Computed values

Crystal	Case	Functional	Remark	Cu-P bond length of the adsorbed species [Å]	C-P bond length of the adsorbed species [Å]	Maximum Cu–C bond distance in the adsorbate [Å]	C–C bond length in the adsorbate [Å]
Cu(P(CH3)3)Cp adsorbed on Al-terminated θ-CuAl2(001) precovered with 6.0 C2H5 per nm²	1.83 nm² of surface per periodic cell	rev-vdW-DF2	the search may have missed a lower arrangement of the layer	2.11	1.84	2.21	1.43